First-principles data

| compound | system | functional | remark | Gibbs energy of the third transition state relative to the separated reactants (Si-N breaks, 25 °C) [kJ/mol] | Gibbs energy of the product complex relative to the separated reactants (25 °C) [kJ/mol] |
|---|---|---|---|---|---|
| Si–N bond cleavage by H3PO4 together with H3O⁺ in the silicon nitride cluster model Si(NHSiH3)2(OH)-NHSiH3 in aqueous solution | 3 further explicit waters, etchant at 1 mol/L, its parts already together, associative path | LC-ωPBE-D3(BJ)/SMD//B3LYP-D4 | this method missed its lab check | -1.3 | -39.1 |